Relaxed structures from a DFT study of Ca on Ga's site next to interstitial H in Ga2O3 (C2/m)

They can include metastable forms and reference structures, such as a clean host or a free molecule. Learned potentials proposed many of the starting structures, and made any amorphous part.

A periodic cell (CaGa67HO102, charge +1, net moment 1 μB), relaxed in HSE06:
171
Lattice="-3.3507 -4.5598 -11.2842 -1.3888 -12.1593 5.641 -10.8679 6.0797 -5.6454" pbc="T T T"
Ga -13.506 1.512 -15.261
O -13.037 -4.572 -13.495
O -13.045 -1.52 -13.496
O -13.03 1.533 -13.493
Ga -10.153 -0.008 -12.959
Ga -10.177 -3.053 -12.945
O -9.185 -4.577 -12.657
O -9.187 -1.538 -12.641
Ga -13.405 -6.084 -12.337
Ga -13.38 -3.044 -12.346
Ga -13.35 0.007 -12.337
O -11.524 -3.039 -11.654
O -11.49 0.004 -11.653
O -11.511 -6.104 -11.648
O -5.384 -4.574 -11.612
O -7.432 -6.09 -10.966
O -13.591 -7.616 -10.933
O -13.582 -4.566 -10.94
O -7.447 -3.075 -10.891
O -13.56 -1.514 -10.932
Ga -11.72 -10.671 -10.268
Ga -11.73 -4.536 -10.255
Ga -11.735 -7.609 -10.238
Ga -5.524 -6.106 -10.248
Ga -5.561 -3.058 -10.22
Ga -11.691 -1.51 -10.234
Ga -11.677 1.53 -10.23
O -9.828 -4.516 -9.969
Ga -8.841 -9.18 -9.875
O -3.637 -6.086 -9.891
O -9.787 -1.512 -9.904
O -9.769 1.519 -9.929
O -9.782 -7.619 -9.816
Ga -8.879 -6.044 -9.842
Ga -8.808 -3.025 -9.605
Ga -8.804 0.001 -9.597
O -12.031 -12.175 -9.083
O -12.069 -9.158 -9.128
O -12.072 -6.058 -9.127
O -12.047 -3.026 -9.08
O -5.89 -1.545 -9.06
O -12.024 0.011 -9.078
O -11.999 3.057 -9.077
O -5.915 -7.603 -9.041
O -5.931 -4.612 -9.014
H -7.289 -5.318 -8.407
O -8.262 -9.432 -8.078
O -8.139 -5.746 -8.12
O -8.347 -12.221 -7.814
O -8.356 -2.989 -7.83
O -8.32 0.022 -7.838
Ga -5.451 -13.683 -7.295
Ga -5.415 -10.651 -7.296
Ga -11.655 -9.14 -7.345
Ga -5.334 -7.597 -7.277
Ga -11.676 -6.057 -7.34
Ga -11.578 -3.034 -7.308
Ga -5.438 -1.506 -7.289
Ga -11.572 0.005 -7.302
Ga -11.548 3.042 -7.306
Ga -5.35 -4.535 -7.247
O -10.553 -10.616 -7.068
O -10.773 -7.594 -7.123
O -10.588 -4.575 -7.063
O -4.444 -12.173 -7.023
O -4.405 -9.146 -7.031
O -4.382 -6.06 -7.016
O -4.412 -3.004 -7.004
O -10.59 -1.514 -7.006
O -10.577 1.519 -7.009
O -10.575 4.564 -7.009
Ca -8.662 -7.559 -6.788
Ga -8.667 -13.737 -6.669
Ga -2.513 -3.028 -6.676
Ga -8.677 -1.471 -6.675
Ga -8.663 1.539 -6.685
Ga -8.68 -10.781 -6.565
Ga -8.715 -4.431 -6.594
O -6.78 -13.703 -5.983
O -6.766 -10.666 -6.018
O -12.916 -9.137 -5.986
O -12.934 -6.047 -5.98
O -6.755 -4.523 -6.025
O -6.775 -1.51 -5.997
O -6.772 1.525 -6.003
O -6.603 -7.596 -5.936
O -8.796 -9.276 -5.262
O -8.803 -5.894 -5.259
O -2.687 -4.556 -5.284
O -8.843 -2.979 -5.258
O -2.683 -1.51 -5.277
O -8.829 0.013 -5.277
O -8.826 3.037 -5.288
O -8.831 -12.221 -5.237
Ga -6.919 -12.184 -4.564
Ga -6.915 -9.122 -4.596
Ga -13.04 -7.586 -4.593
Ga -6.913 -6.071 -4.602
Ga -6.918 -3.022 -4.597
Ga -6.935 0.007 -4.595
Ga -6.94 3.031 -4.6
O -5.017 -12.178 -4.265
O -5.009 -9.136 -4.251
O -11.106 -7.586 -4.314
O -11.173 -4.532 -4.28
O -5.01 -3.034 -4.266
O -11.186 -1.492 -4.255
O -5.027 -0.002 -4.265
O -11.159 1.527 -4.258
O -5.047 -15.223 -4.238
O -5.009 -6.07 -4.25
Ga -4.046 -13.702 -3.966
Ga -4.032 -10.656 -3.967
Ga -10.15 -9.129 -3.998
Ga -4.035 -7.605 -3.991
Ga -10.16 -6.039 -3.994
Ga -4.02 -4.556 -3.991
Ga -10.2 -3.013 -3.968
Ga -4.025 -1.513 -3.995
Ga -10.165 0.008 -3.977
Ga -10.149 3.038 -3.983
O -7.242 -10.655 -3.433
O -7.306 -7.591 -3.446
O -7.245 -4.536 -3.45
O -7.276 -1.518 -3.444
O -7.281 1.515 -3.435
O -3.552 -13.673 -2.201
O -3.574 -10.645 -2.193
O -9.721 -9.117 -2.217
O -3.577 -7.604 -2.209
O -9.715 -6.065 -2.217
O -3.548 -4.558 -2.225
O -9.71 -3.039 -2.208
O -3.555 -1.522 -2.224
O -3.573 1.491 -2.196
Ga -6.815 -10.628 -1.655
Ga -6.827 -7.586 -1.673
Ga -6.83 -4.549 -1.682
Ga -6.838 -1.527 -1.678
O -5.833 -12.153 -1.364
O -5.837 -9.102 -1.37
O -5.831 -6.064 -1.376
O -11.975 -4.557 -1.365
O -5.834 -3.036 -1.327
Ga -10.053 -7.596 -1.075
Ga -3.908 -6.088 -1.085
Ga -10.062 -4.558 -1.058
Ga -3.896 -3.041 -1.101
Ga -3.917 -0.019 -1.061
Ga -3.935 -12.157 -1.029
Ga -3.929 -9.119 -1.044
O -2.045 -9.107 -0.357
O -8.177 -7.604 -0.381
O -2.041 -6.071 -0.35
O -8.159 -4.553 -0.371
O -2.023 -3.036 -0.35
O -10.234 -6.091 0.339
O -4.066 -4.546 0.296
O -4.101 -10.623 0.373
O -4.098 -7.581 0.375
Ga -2.223 -7.592 1.047
Ga -2.188 -4.552 1.05
Ga -2.217 -10.627 1.06
O -6.46 -6.135 1.322
O -6.423 -9.127 1.384
Ga -5.435 -10.642 1.669
Ga -5.426 -7.62 1.689
O -2.529 -12.157 2.218
O -2.561 -9.105 2.215
O -2.592 -6.046 2.224
Ga -2.085 -12.158 3.994

A periodic cell (CaGa67HO102), relaxed in HSE06:
171
Lattice="-3.3507 -4.5598 -11.2842 -1.3888 -12.1593 5.641 -10.8679 6.0797 -5.6454" pbc="T T T"
Ga -13.496 1.515 -15.265
O -13.049 -4.576 -13.505
O -13.056 -1.526 -13.501
O -13.039 1.529 -13.492
Ga -10.186 -3.057 -12.954
Ga -10.169 -0.016 -12.96
O -9.192 -4.578 -12.666
O -9.197 -1.544 -12.653
Ga -13.401 -3.05 -12.353
Ga -13.416 -6.089 -12.342
Ga -13.368 -0.001 -12.337
O -11.518 -6.101 -11.66
O -11.535 -3.044 -11.664
O -11.511 -0.01 -11.655
O -5.383 -4.572 -11.618
O -7.435 -6.083 -10.965
O -13.586 -7.616 -10.935
O -13.59 -4.567 -10.945
O -7.45 -3.075 -10.899
O -13.574 -1.524 -10.936
Ga -11.694 -10.669 -10.267
Ga -5.518 -6.104 -10.253
Ga -11.734 -4.542 -10.267
Ga -11.713 -7.62 -10.241
Ga -5.561 -3.051 -10.233
Ga -11.697 -1.513 -10.245
Ga -11.682 1.526 -10.237
O -9.831 -4.521 -9.978
O -3.628 -6.079 -9.902
O -9.788 -1.511 -9.917
O -9.782 1.516 -9.915
O -9.777 -7.633 -9.834
Ga -8.89 -6.06 -9.844
Ga -8.775 -9.197 -9.668
Ga -8.812 -3.028 -9.616
Ga -8.787 0.004 -9.636
O -12.04 -12.18 -9.09
O -12.075 -9.161 -9.128
O -5.887 -7.59 -9.056
O -12.073 -6.061 -9.136
O -12.046 -3.03 -9.09
O -5.895 -1.537 -9.077
O -12.039 0.006 -9.089
O -12.013 3.052 -9.08
O -5.927 -4.605 -9.022
H -7.292 -5.314 -8.421
O -8.137 -5.743 -8.126
O -8.19 -9.379 -7.982
O -8.325 0.018 -7.861
O -8.337 -12.228 -7.848
O -8.36 -2.995 -7.841
Ga -5.447 -13.686 -7.303
Ga -5.45 -10.653 -7.316
Ga -11.643 -9.151 -7.346
Ga -5.363 -7.605 -7.28
Ga -11.682 -6.059 -7.347
Ga -5.35 -4.537 -7.253
Ga -11.574 -3.037 -7.319
Ga -5.441 -1.505 -7.307
Ga -11.578 0.002 -7.316
Ga -11.558 3.038 -7.309
O -10.792 -7.591 -7.107
O -10.589 -4.58 -7.071
O -4.451 -12.172 -7.026
O -10.595 -10.642 -7.044
O -4.425 -9.151 -7.038
O -4.393 -6.068 -7.021
O -4.415 -3.003 -7.014
O -10.589 -1.515 -7.027
O -10.582 1.515 -7.021
O -10.579 4.558 -7.013
Ca -8.661 -7.595 -6.817
Ga -8.674 -13.708 -6.677
Ga -8.659 -10.685 -6.702
Ga -2.517 -3.03 -6.677
Ga -8.676 -1.474 -6.693
Ga -8.669 1.531 -6.699
Ga -8.711 -4.445 -6.603
O -6.779 -13.713 -5.997
O -6.751 -10.689 -5.996
O -12.923 -9.139 -5.988
O -12.941 -6.046 -5.984
O -6.753 -4.52 -6.029
O -6.776 -1.51 -6.012
O -6.777 1.518 -6.009
O -6.603 -7.579 -5.918
O -8.831 -12.204 -5.283
O -8.801 -5.895 -5.262
O -2.697 -4.557 -5.283
O -8.835 -2.989 -5.27
O -2.688 -1.511 -5.277
O -8.834 0.008 -5.291
O -8.83 3.032 -5.293
O -8.795 -9.27 -5.238
Ga -6.936 -12.166 -4.599
Ga -6.934 -9.126 -4.601
Ga -13.044 -7.594 -4.598
Ga -6.918 -6.077 -4.601
Ga -6.917 -3.031 -4.603
Ga -6.939 0.004 -4.608
Ga -6.947 3.029 -4.605
O -5.024 -12.183 -4.261
O -11.117 -7.594 -4.305
O -11.169 -4.546 -4.287
O -5.01 -3.033 -4.273
O -11.158 -1.517 -4.288
O -5.03 -0.004 -4.266
O -11.158 1.526 -4.279
O -5.042 -15.222 -4.242
O -5.021 -9.136 -4.246
O -5.009 -6.065 -4.249
Ga -4.042 -13.699 -3.971
Ga -4.047 -10.657 -3.975
Ga -10.15 -9.137 -4.001
Ga -4.046 -7.604 -3.989
Ga -10.156 -6.054 -4.002
Ga -4.023 -4.554 -3.979
Ga -10.185 -3.032 -3.976
Ga -4.027 -1.514 -3.988
Ga -10.177 0.002 -3.99
Ga -10.157 3.035 -3.989
O -7.281 -1.52 -3.457
O -7.249 -10.659 -3.428
O -7.312 -7.593 -3.44
O -7.239 -4.538 -3.443
O -7.29 1.508 -3.444
O -3.557 -13.673 -2.201
O -3.579 -10.646 -2.199
O -9.726 -9.12 -2.216
O -3.582 -7.602 -2.211
O -9.72 -6.073 -2.222
O -3.562 -4.554 -2.21
O -9.712 -3.045 -2.212
O -3.563 -1.524 -2.217
O -3.583 1.497 -2.198
Ga -6.818 -10.632 -1.659
Ga -6.828 -7.592 -1.674
Ga -6.817 -4.554 -1.667
Ga -6.845 -1.527 -1.689
O -5.836 -12.156 -1.362
O -5.838 -9.109 -1.37
O -5.83 -6.075 -1.389
O -11.971 -4.562 -1.369
O -5.837 -3.028 -1.343
Ga -10.054 -7.6 -1.074
Ga -3.919 -6.084 -1.06
Ga -10.056 -4.564 -1.059
Ga -3.91 -3.047 -1.07
Ga -3.923 -0.014 -1.062
Ga -3.939 -12.156 -1.031
Ga -3.929 -9.116 -1.05
O -2.04 -9.117 -0.369
O -8.177 -7.609 -0.383
O -2.042 -6.078 -0.372
O -8.165 -4.557 -0.379
O -2.028 -3.034 -0.354
O -10.226 -6.093 0.336
O -4.082 -4.553 0.332
O -4.104 -10.626 0.371
O -4.091 -7.598 0.363
Ga -2.201 -7.606 1.034
Ga -2.215 -10.636 1.054
Ga -2.206 -4.565 1.058
O -6.446 -6.126 1.309
O -6.432 -9.133 1.371
Ga -5.439 -10.641 1.668
Ga -5.434 -7.619 1.664
O -2.533 -12.163 2.215
O -2.546 -9.12 2.205
O -2.501 -6.095 2.185
Ga -2.084 -12.162 3.989
